Calculated properties

FeHC5O4 (space group C2/m, no. 12) was studied in r2SCAN meta-GGA, where its Pugh's ductility index (B/G) equals 2.24, its longitudinal wave velocity equals 6.18 km s⁻¹, its shear sound velocity equals 3.27 km s⁻¹, its mean acoustic wave velocity equals 3.65 km s⁻¹, its Debye temperature θ_D equals 503 K and its κ_L,min equals 1.5 W/m-K. Within r2SCAN meta-GGA, Ba2Zr2O5 (space group Imma, no. 74) (remark: metallic, and in good metals electrons carry most of the heat) is found to have a Pugh's ductility index (B/G) of 1.55, a longitudinal wave velocity of 6.15 km s⁻¹, a shear sound velocity of 3.62 km s⁻¹, a mean acoustic wave velocity of 4.01 km s⁻¹, a Debye temperature θ_D of 468 K and a κ_L,min of 1.1 W/m-K. C12H12N4O4Zn (space group P-1) was studied in r²SCAN+rVV10, where its Pugh's ductility index (B/G) equals 3.20, its longitudinal wave velocity equals 3.30 km s⁻¹, its shear sound velocity equals 1.55 km s⁻¹, its mean acoustic wave velocity equals 1.74 km s⁻¹, its Debye temperature θ_D equals 242 K and its κ_L,min equals 0.77 W/m-K. Within r2SCAN meta-GGA, Sr3Ni2In3 (space group C2/m, no. 12) (remark: metallic, and in good metals electrons carry most of the heat) is found to have a Pugh's ductility index (B/G) of 1.92, a longitudinal wave velocity of 3.45 km s⁻¹, a shear sound velocity of 1.91 km s⁻¹, a mean acoustic wave velocity of 2.13 km s⁻¹, a Debye temperature θ_D of 211 K and a κ_L,min of 0.45 W/m-K. NASICON-type AgHf2(PO4)3 was studied in r2SCAN meta-GGA, where its Pugh's ductility index (B/G) equals 2.49, its longitudinal wave velocity equals 6.27 km s⁻¹, its shear sound velocity equals 3.21 km s⁻¹, its mean acoustic wave velocity equals 3.59 km s⁻¹, its Debye temperature θ_D equals 442 K and its κ_L,min equals 1.2 W/m-K. Within r²SCAN+rVV10, BaSrRhZn (space group R3m) (remark: metallic, and in good metals electrons carry most of the heat) is found to have a Pugh's ductility index (B/G) of 2.93, a longitudinal wave velocity of 2.71 km s⁻¹, a shear sound velocity of 1.31 km s⁻¹, a mean acoustic wave velocity of 1.48 km s⁻¹, a Debye temperature θ_D of 136 K and a κ_L,min of 0.28 W/m-K. Within r²SCAN+rVV10, Ba2GaSbS5 (space group Pnma, no. 62) is found to have a Pugh's ductility index (B/G) of 1.72, a longitudinal wave velocity of 3.74 km s⁻¹, a shear sound velocity of 2.14 km s⁻¹, a mean acoustic wave velocity of 2.38 km s⁻¹, a Debye temperature θ_D of 237 K and a κ_L,min of 0.50 W/m-K. Within r2SCAN meta-GGA, Nb2Co2InSb (space group I-42d) is found to have a Pugh's ductility index (B/G) of 2.02, a longitudinal wave velocity of 5.67 km s⁻¹, a shear sound velocity of 3.10 km s⁻¹, a mean acoustic wave velocity of 3.46 km s⁻¹, a Debye temperature θ_D of 397 K and a κ_L,min of 0.99 W/m-K. Within r²SCAN+rVV10, La4Bi2AsSe (space group P2/m, no. 10) (remark: metallic, and in good metals electrons carry most of the heat) is found to have a Pugh's ductility index (B/G) of 1.75, a longitudinal wave velocity of 3.91 km s⁻¹, a shear sound velocity of 2.23 km s⁻¹, a mean acoustic wave velocity of 2.47 km s⁻¹, a Debye temperature θ_D of 231 K and a κ_L,min of 0.46 W/m-K. Within r2SCAN meta-GGA, delafossite EuCuO2 is found to have a Pugh's ductility index (B/G) of 3.88, a longitudinal wave velocity of 4.77 km s⁻¹, a shear sound velocity of 2.09 km s⁻¹, a mean acoustic wave velocity of 2.36 km s⁻¹, a Debye temperature θ_D of 277 K and a κ_L,min of 0.77 W/m-K. AgSeS (space group P2/m) was studied in r2SCAN meta-GGA (remark: metallic, and in good metals electrons carry most of the heat), where its Pugh's ductility index (B/G) equals 5.20, its longitudinal wave velocity equals 3.73 km s⁻¹, its shear sound velocity equals 1.46 km s⁻¹, its mean acoustic wave velocity equals 1.65 km s⁻¹, its Debye temperature θ_D equals 173 K and its κ_L,min equals 0.46 W/m-K. CaScIrO6 (space group P-31c, no. 163) was studied in r2SCAN meta-GGA, where its Pugh's ductility index (B/G) equals 2.16, its longitudinal wave velocity equals 5.59 km s⁻¹, its shear sound velocity equals 2.99 km s⁻¹, its mean acoustic wave velocity equals 3.34 km s⁻¹, its Debye temperature θ_D equals 422 K and its κ_L,min equals 1.2 W/m-K.